DFT results

BiO₄Sc (P2/c, No. 13) by r²SCAN for the defects, against the other code's G0W0 band edges -> p-type doping limit above G0W0's valence-band top 1.75 eV, n-type doping limit below G0W0's conduction-band bottom 0.02 eV
YAG (Al₅O₁₂Y₃) by r²SCAN for the defects, against the other code's G0W0 band edges -> p-type doping limit above G0W0's valence-band top 1.66 eV, n-type doping limit below G0W0's conduction-band bottom 0.18 eV
Ba₂O₄Ti (P2₁/c, No. 14) by r²SCAN for the defects, against the other code's G0W0 band edges -> p-type doping limit above G0W0's valence-band top 1.60 eV, n-type doping limit below G0W0's conduction-band bottom 0.53 eV
wolframite InNbO₄ by r²SCAN+rVV10 for the defects, against the other code's G0W0 band edges -> p-type doping limit above G0W0's valence-band top 2.12 eV
Cl₂La₂O₇Ta₂ (C2/m, No. 12) by r²SCAN for the defects, against the other code's G0W0 band edges -> p-type doping limit above G0W0's valence-band top 1.50 eV, n-type doping limit below G0W0's conduction-band bottom -0.22 eV
AlSbTeZn (R3m, No. 160) by r²SCAN+rVV10 for the defects, against the other code's G0W0 band edges -> p-type doping limit above G0W0's valence-band top 0.52 eV, n-type doping limit below G0W0's conduction-band bottom 0.51 eV
InAlS3 (P61) by r²SCAN for the defects, against the other code's G0W0 band edges -> p-type doping limit above G0W0's valence-band top 1.45 eV, n-type doping limit below G0W0's conduction-band bottom 0.06 eV
O₈P₃Rb (P3̄, No. 147) by r²SCAN for the defects, against the other code's G0W0 band edges -> p-type doping limit above G0W0's valence-band top 2.02 eV, n-type doping limit below G0W0's conduction-band bottom 3.29 eV
Ruddlesden–Popper Ba₃O₇Sn₂ by r²SCAN for the defects, against the other code's G0W0 band edges -> p-type doping limit above G0W0's valence-band top 1.32 eV, n-type doping limit below G0W0's conduction-band bottom -0.59 eV
Hf₇O₁₆Sn (P1, No. 1) by r²SCAN for the defects, against the other code's G0W0 band edges -> p-type doping limit above G0W0's valence-band top 1.47 eV, n-type doping limit below G0W0's conduction-band bottom 0.96 eV